At the scalar-relativistic ωB97M-V level, an isolated pair of neutral Zn and Au atoms (lowest electronic state found, head-on collision, by centre-of-mass energy) (remark: not checked against measurements) shows a minimum interatomic separation R_min in a collision at 1000 eV of 0.667 Å and a minimum interatomic separation R_min in a collision at 3000 eV of 0.4925 Å.

According to r²SCAN + defect scattering theory, a P-for-Si substitution (P_{Si}) in WSi₂ (tungsten silicide) (I4/mmm, #139) (remark: not checked against measurements; only the initial slope, as a whole at.% may add far less; may not be converged with the cell's size) has a Tr(Δρ0)/(3c) (c → 0) of 7.70 μΩ cm per at.%, a dρ_0,a/dc (c → 0) of 7.59 μΩ cm per at.% and a Δρ0,c per at.% in the dilute limit of 7.91 μΩ cm per at.%.

At the transition-state theory on HSE06-D3(BJ)//r²SCAN+rVV10 level, the reaction [C4H9S]* + MoCl5 → Cl* + [C4H9S]MoCl4 at a full inhibitor layer of butanethiol (bound by BuSH + OH* → C4H9S* + H2O; 3.0 per nm²) on monoclinic ZrO₂(1̄11), hydroxylated (4.5 bridging OH per nm²) (1.33 nm² supercell, gas pressure 10 Pa) (remark: not checked against measurements; in the adsorbed product the ligand only bridges to the surface; no saddle was found; the products lie above the transition state; with estimated vibrations) shows a log10 of the site-normalised net rate (s⁻¹) at 250 °C, parallel reactions not considered of -1.7, a log10 of the site-normalised net rate (s⁻¹) at 400 °C, parallel reactions not considered of 2.8 and a log10 of the site-normalised net rate (s⁻¹) at 550 °C, parallel reactions not considered of 4.0.

According to r²SCAN, a Zn atom (bonded to 4 O; 3.05 Å from the defect) at interstitial H (charge -1; as a hydroxyl; nearest metals Zn at 2.5 Å, Zn at 2.5 Å, Zn at 2.6 Å, Zn at 2.8 Å and Zn at 3.0 Å) in amorphous In-Ga-Zn-O (In:Ga:Zn = 1:3:6) (remark: not checked against measurements; a learned potential made the glass; it may ionize in a larger cell; metals trap two of the electrons, and in HSE06 such forms are almost never as stable as charge +1; without the cell's charged background, about 0.2 eV higher per unit of positive charge; with the core hole its sign may differ) has a ΔEB(Zn 1s, initial state) with respect to the pristine-film Zn average of -0.13 eV and an initial-state chemical shift of the Zn 1s XPS binding energy from the same atom's defect-free value of -0.26 eV.

At the r²SCAN ΔSCF on r²SCAN+rVV10 geometries level, a C atom (bonded to H, 2 C and Co; one of 5 alike) of intact adsorbed CoCp(CO)2 on bare Mo(110) surface (θ = 0.89 nm⁻²) (remark: not checked against measurements) shows a core-level C 1s binding-energy shift (relative to C bonded to H, 2 C and Co in gaseous CoCp(CO)2, after adding the adsorbate-free surface's work function) of -1.63 eV, an initial-state part of the C 1s shift (relative to C bonded to H, 2 C and Co in gaseous CoCp(CO)2, after adding the adsorbate-free surface's work function) of 0.80 eV and a final-state (screening) part of the C 1s shift (relative to C bonded to H, 2 C and Co in gaseous CoCp(CO)2, after adding the adsorbate-free surface's work function) of -2.43 eV.

According to LAK on r²SCAN geometries, an In atom (bonded to 6 O; 3.51 Å from the defect) at interstitial H (charge +1; as a hydroxyl; nearest metals In at 2.6 Å, In at 2.6 Å, In at 2.9 Å, In at 3.0 Å and In at 3.2 Å) in amorphous In2O3 (remark: such values missed their lab check, which had only other elements; a learned potential made the glass) has an indium-115 quadrupolar coupling C_Q of -134 MHz.

According to rev-vdW-DF2, Rh(MeCp) adsorbed on Rh(211) has a nearest-neighbour distance from adsorbate Rh to surface Rh of 2.54 Å, a smallest bond length between C of the adsorbate and Rh of the surface of 2.18 Å, a longest carbon-carbon bond length in the adsorbate of 1.50 Å and a Rh–C bond length in the adsorbate of 2.09 Å.

At the r²SCAN-D4//ωB97X-D3(BJ) level, the gas-phase ion-pair formation e⁻ + Ga(NHMe) → Ga⁺ + NHMe⁻ + e⁻ (remark: not checked against measurements) shows a thermochemical onset at 0 K of 9.12 eV.

According to r²SCAN, an In atom (neighbours O at 2.01, 2.07, 2.10, 2.24 and 2.35 Å; nearest metal Zn at 2.99 Å) in non-crystalline In-Zn oxide of metal composition In:Zn = 1:1 (quenched structure 2, no defects) (remark: not checked against measurements; a learned potential made the glass) has a ΔEB(In 1s, initial state) with respect to the pristine-film In average of 0.06 eV.

At the ωB97M-V//r²SCAN+rVV10 level, the reaction O-GaEt2* + H2O → O-GaEt(OH)* + C2H6 (co-reactant's ligand exchange; following O-H* + GaEt3 → O-GaEt2* + C2H6; the grafted Ga is bonded to one O and one OH of the surface) on SiO₂(101) surface (α-cristobalite) bearing 4.9 OH/nm² as single silanols (periodic surface cell, 1.63 nm²) (remark: r2SCAN+rVV10 missed its lab check on barriers) shows an energy barrier measured from the adsorbed state of 1.40 eV, a transition state energy with respect to the isolated reactants of 0.56 eV and a barrier for the back reaction of the adsorbed products of 1.33 eV.

According to rev-vdW-DF2, the splitting of surface-bound SiH₃N(C(CH₃)(NCH₃))(CH₃) into surface-bound SiH₂N(C(CH₃)(NCH₃))(CH₃) and one hydrogen adatom on the CoSi(100) face terminated by both cobalt and silicon (remark: this method missed its lab check; it probably has a faster way to split) has an activation energy from the adsorbed reactant of 0.05 eV and an ETS relative to the gas-phase reactant of -2.68 eV.

At the r²SCAN-D4//ωB97X-D3(BJ) level, the reactant complex of the gas-phase reaction Ru(cyclo[CHCHCHCHN])(EtCp) + Si(NH2)4 → Ru(EtCp)(NH2) + Si(NH2)3(cyclo[NCHCHCHCH]) (singlet; second reactant: a molecular model of an amino group; surface modeled: silicon nitride) (remark: not checked against measurements) shows a H_rel (298 K, separated reactants as zero) of -26.1 kJ mol⁻¹.

At the scalar-relativistic MP2 level, a single gas-phase pair of neutral V and Rh atoms (lowest-lying state found, classical elastic scattering, repulsive part of the interaction, vs. relative kinetic energy) (remark: not checked against measurements; less sure, as one determinant describes the pair poorly; far from CCSD(T), as second order isn't enough) shows a MTCS at 100 eV of 3.61 Å², a MTCS at 300 eV of 2.36 Å², a MTCS at 1000 eV of 1.36 Å² and a MTCS at 3000 eV of 0.705 Å².

At the ωB97M-V/C-PCM//B3LYP-D4 level, the aqueous oxidation of the Ga-As bond of Ga(OH)2(H2O)-AsH2 (a cluster model of GaAs) by H2O2 (4 further explicit waters, etchant at 1 mol/L, multistep oxidation) (remark: this method missed its lab check; includes the metal's uptake of water; the metal may hold too few waters) shows a relative Gibbs energy of the pre-reactive complex (25 °C, separated reactants as zero) of -11.7 kJ mol⁻¹, a Gibbs energy of the first intermediate relative to the separated reactants (with the bond whole and no new group other than water on the metal after the oxidant has split, 25 °C) of -223.6 kJ/mol, a Gibbs free energy change from the isolated reactants to the second transition state (involving 2 H transfers) at 25 °C of -219.6 kJ mol⁻¹, a Gibbs energy of the second intermediate relative to the separated reactants (with the bond whole and no new group other than water on the metal after the oxidant has split, 25 °C) of -249.5 kJ/mol, a Gibbs energy of the third transition state relative to the separated reactants (Ga-O forms and Ga-As breaks, 25 °C) of -251.5 kJ/mol and a Gibbs free energy change from the separated reactants to the product complex at 25 °C of -317.2 kJ mol⁻¹.

According to ωB97M(2)//PBE0-D3(BJ), the gas-phase reaction Zr(tBu)4 → Zr(tBu)3 + tBu (remark: not checked against measurements) has a bond-breaking enthalpy at 298 K of 262.7 kJ mol⁻¹.

At the HSE06 ΔSCF on r²SCAN geometries level, a Zn atom (with a share of the trapped electrons; neighbours O at 1.91 and 2.03 Å; nearest metal Ga at 2.50 Å; 1.75 Å from the defect) at an O vacancy (charge 0; the missing O was bonded to 1 Ga and 3 Zn; nearest metals Zn at 1.7 Å, Ga at 1.8 Å, Zn at 2.2 Å, Zn at 3.3 Å and Zn at 3.5 Å) in low-density a-InGaZnO₄ (ρ = 5.53 g/cm³) (remark: not checked against measurements; a learned potential made the glass) shows an EB(Zn 2p) − ⟨EB(Zn 2p, defect-free film)⟩ of 0.05 eV.